gallium nitride GaN, Fe_{Ga}–Nᵢ complex, charge +2, spin 2, about C1 symmetry, nucleus: N with 1 Fe at 1.93 Å and 3 Ga at 1.96 Å, 1.93 Å from the atom with the most spin / r2SCAN on HSE06 geometries (remark: may be spin-contaminated) / quadrupole coupling eQVzz/h of ¹⁴N: -0.68 MHz / net spin on the atom (in its Voronoi cell): 0.211 electrons
aluminum nitride AlN, point defect Sr_{Al}, charge +1, spin 1, about Cs symmetry, nucleus: N with 4 Al at 1.85 to 1.90 Å, 2.78 Å from the atom with the most spin, mean of 2 alike / PBEsol on HSE06 geometries (remark: the sign means little, as η is near 1) / quadrupole coupling eQVzz/h of ¹⁴N: 0.06 MHz
c-BN, Be_{B}–Be_{B} complex, charge -1, spin 1/2, about C2v symmetry, nucleus: N with 4 B at 1.55 to 1.57 Å, 2.47 Å from the atom with the most spin, mean of 4 alike / r2SCAN on HSE06 geometries / quadrupole coupling eQVzz/h of ¹⁴N: 0.23 MHz / net spin on the atom (in its Voronoi cell): 0.028 electrons
Si2N2O (Cmc21), Ni on Si's site, charge +1, spin 5/2, about C1 symmetry, nucleus: N with 2 Si at 1.75 Å and 1 Ni at 1.89 Å, 1.89 Å from the atom with the most spin, mean of 2 alike / r2SCAN on HSE06 geometries / quadrupole coupling eQVzz/h of ¹⁴N: 2.46 MHz / net spin on the atom (in its Voronoi cell): 0.736 electrons
β-Si₃N₄ (P6₃/m), point defect Cd_{Si}, charge 0, spin 1, about Cs symmetry, nucleus: N with 3 Si at 1.72 to 1.73 Å, 4.8 Å from the atom with the most spin, mean of 2 alike / r2SCAN on HSE06 geometries / quadrupole coupling eQVzz/h of ¹⁴N: -1.98 MHz / net spin on the atom (in its Voronoi cell): 0.060 electrons